DFT results

MS1 run on ZrSnPtS6 [#8] (remark: doubtful: it includes the strain energy of another functional's geometry) finished: enthalpy of formation = -0.8 eV atom⁻¹
r2SCAN run on Sn2Ge6S4TeSe3 [#8] (remark: doubtful: it includes the strain energy of another functional's geometry) finished: enthalpy of formation = -0.2 eV atom⁻¹
PET-OMat-S (machine-learned potential) run on Nb2PdPtGe2 [#26] finished: enthalpy of formation = -0.5 eV atom⁻¹
r2SCAN run on HfNbAu [P4/nmm] finished: enthalpy of formation = -0.4 eV atom⁻¹
r2SCAN run on CaIn2Te3S [#5] finished: enthalpy of formation = -0.9 eV atom⁻¹
r2SCAN run on Zr2TiSnO8 [#21] finished: enthalpy of formation = -3.1 eV atom⁻¹
HSE06 run on K2TlFeO4 [#82] (remark: not the ground state) finished: enthalpy of formation = -1.4 eV atom⁻¹
r2SCAN run on Fe6GaSi [P4/mmm] (remark: doubtful: it includes the strain energy of another functional's geometry) finished: enthalpy of formation = -0.1 eV atom⁻¹
HSE06+D3(BJ) run on VSnS4 [#13], ultrathin sheet, 1 monolayer (remark: doubtful: it includes the strain energy of another functional's geometry) finished: enthalpy of formation = -0.6 eV atom⁻¹
vdW-DF-cx run on La2Pd3AgP4 [#115] (remark: doubtful: it includes the strain energy of another functional's geometry) finished: enthalpy of formation = -0.9 eV atom⁻¹
AM05 run on LaRhPdSi2 [#119] (remark: doubtful: it includes the strain energy of another functional's geometry) finished: enthalpy of formation = -1.0 eV atom⁻¹
PBEsol run on Nb5B2P [#140] finished: enthalpy of formation = -0.8 eV atom⁻¹
PBEsol run on TaNb2Si4Ge2 [#1] finished: enthalpy of formation = -0.5 eV atom⁻¹
WC run on PtCd4 [I4/m] (remark: doubtful: it includes the strain energy of another functional's geometry) finished: enthalpy of formation = -0.2 eV atom⁻¹
r²SCAN+SOC run on CuAuSn [#216] finished: enthalpy of formation = 0.0 eV atom⁻¹
HSE06 run on hexagonal yttrium indate [#185] finished: enthalpy of formation = -2.7 eV atom⁻¹
r²SCAN+SOC run on WTiSiGe3 [#5] (remark: doubtful: it includes the strain energy of another functional's geometry) finished: enthalpy of formation = -0.1 eV atom⁻¹
HSE06 run on Pt3In [#194] (remark: doubtful: it includes the strain energy of another functional's geometry) finished: enthalpy of formation = -0.5 eV atom⁻¹
PET-OMat-S (machine-learned potential) run on Nb5Mo4Al [P4/mmm] finished: enthalpy of formation = -0.1 eV atom⁻¹
HSE06 run on brookite (titanium(IV) oxide) (remark: doubtful: it includes the strain energy of another functional's geometry) finished: enthalpy of formation = -3.2 eV atom⁻¹; vs expt.: formation enthalpy -941.8 kJ/mol, or -3.254 eV/atom (brookite, 298 K)
WC run on Mg4CdBeS3Te3 [#8] finished: enthalpy of formation = -0.9 eV atom⁻¹
PET-OMat-S (machine-learned potential) run on Au4InSb3 [Cm] finished: enthalpy of formation = -0.1 eV atom⁻¹
HSE06 run on cadmium silicon diphosphide (CdSiP2) [#122] (remark: doubtful: it includes the strain energy of another functional's geometry) finished: enthalpy of formation = -0.3 eV atom⁻¹; vs expt.: formation enthalpy -108.8 kJ/mol, or -0.2819 eV/atom
BEEF-vdW run on Cu4Pt4Au [#44] (remark: doubtful: it includes the strain energy of another functional's geometry) finished: enthalpy of formation = -0.1 eV atom⁻¹
r2SCAN run on GaAl4As3Sb2 [#119] finished: enthalpy of formation = -0.4 eV atom⁻¹
HSE06 run on TiTa2Nb6 [C2/m] (remark: doubtful: it includes the strain energy of another functional's geometry) finished: enthalpy of formation = 0.0 eV atom⁻¹
r2SCAN run on Sc4Pt2AgZn [R-3m] finished: enthalpy of formation = -0.9 eV atom⁻¹
r2SCAN run on Cr3CN [#63] finished: enthalpy of formation = -0.2 eV atom⁻¹
MACE-MPA-0 (machine-learned potential) run on InGeGaTe3 [#156] finished: enthalpy of formation = -0.2 eV atom⁻¹
r2SCAN run on La5NS4 [#166] finished: enthalpy of formation = -2.3 eV atom⁻¹
r2SCAN run on La6PS5 [#12] finished: enthalpy of formation = -2.4 eV atom⁻¹
PET-OMAD-S (machine-learned potential) run on Ca2Ir2Ga [#71] finished: enthalpy of formation = -0.5 eV atom⁻¹